Computed values

CsCuBeS$_2$ in #67 was studied in r²SCAN, where its total magnetic moment per atom equals 0.00 μB per atom. RaCuSi$_2$O$_6$ in #123 was studied in r²SCAN, where its total magnetic moment per atom equals 0.00 μB per atom. Within r2SCAN+U, TaMoO$_4$ in #109 is found to have a total magnetic moment per atom of 0.00 μB per atom. Within r²SCAN, orthorhombic LuF$_3$ is found to have a total magnetic moment per atom of 0.00 μB per atom.